{"formula": "single Sb adatom on monolayer WSe2", "xc": "HSE06+D3(BJ)//r²SCAN+rVV10", "remark": "not checked against measurements", "adsorption energy relative to the free atom (negative = bound) [eV]": -0.493}
{"formula": "a single Sb adatom on Rh(111)", "xc": "PBEsol", "remark": "not checked against measurements", "adsorption energy relative to the free atom (negative = bound) [eV]": -5.002}